With r2SCAN+rVV10, we obtain for an O vacancy near the interface of amorphous HfO2 on one-layer MoS2 (at a depth of 6.1 Å in amorphous HfO2 from interface 2, 3-fold coordinated by Hf) (remark: one site in one model; shallow levels aren't counted; a lower structure may be missing) an energetically favoured defect charge q throughout the energy gap of single-layer MoS2 of 2 e.